Computed values

| crystal | space group | theory | remark | longitudinal wave velocity of the polycrystalline aggregate [km/s] | speed of sound (shear waves, polycrystal) [km/s] | θ_D from the mean sound velocity [K] | experiment |
|---|---|---|---|---|---|---|---|
| Mn2SrNAs | Cmcm | r2SCAN meta-GGA | - | 5.099 | 3.154 | 401.5 | - |
| antifluorite Mg2Ge | Fm-3m | r2SCAN meta-GGA | - | 6.272 | 3.996 | 471.1 | Debye temperature 488 K |
| MoPd2Ir | Cmcm | DFT (PBEsol) | - | 5.327 | 2.649 | 363.2 | - |
| PtLaSb | F-43m | optB88-vdW | - | 3.661 | 1.790 | 198.2 | - |
| Al6CdZn2W3 | Fmmm | DFT (PBEsol) | doubtful: it relaxed to a cell whose proportions differ from the given one's by over 8% | 5.808 | 3.438 | 459.4 | - |
| MoNb4Hf | Amm2 | DFT (PBEsol) | - | 4.757 | 2.012 | 260.0 | - |
| Al2GaAs2P | Cm | DFT (PBEsol) | - | 5.894 | 3.343 | 395.3 | - |
| Sc2GeTe | R3m | DFT (PBEsol) | - | 4.759 | 2.585 | 303.3 | - |
| TaWGe2Si2 | Cm | DFT (PBEsol) | - | 6.106 | 3.803 | 510.4 | - |
| AlCdMgCa3 | I4/mmm | HSE06 hybrid DFT | - | 4.588 | 2.720 | 293.6 | - |
| InPdCuY | F-43m | PET-OMat-S (machine-learned potential) | - | 3.664 | 1.275 | 161.1 | - |
| InPdTi | Cmcm | DFT (PBEsol) | - | 4.558 | 2.095 | 274.0 | - |